Computed values

At the HSE06-D3(BJ)//r2SCAN+rVV10 level, the etch step (*O)SiF3 + H2O(g) → *OH + SiF3(OH)(g) (H2O breaking the last Si-O back bond; once the site has reacted with 2 HF) on silanol-terminated alpha-cristobalite SiO₂ (101) surface, 4.9 OH nm⁻², all single silanols (1.63 nm² cell) (remark: r2SCAN+rVV10 missed its lab check on barriers) shows an energy barrier from the adsorbed state of 1.36 eV, a transition-state energy relative to the separated reactants of 0.74 eV and a reverse activation barrier relative to the adsorbed products of 1.04 eV.